Computed values

AlN(0001), with OH on three in four of the top Al atoms and H2O on the rest, after adsorbing 2.0 HCl per nm², 1.00 nm² cell by r2SCAN+rVV10 (remark: a rebuilt layer, which a real surface needn't reach; from a provisional projection; the polar slab has an unscreened field; the starting surface has a lower form) => mean ICOHP of the intact back bonds to Al before the modification (surface N bonded to 2 H of the added atoms) -5.78 eV, mean ICOHP of the intact back bonds to Al after the modification (surface N bonded to 2 H of the added atoms) -5.32 eV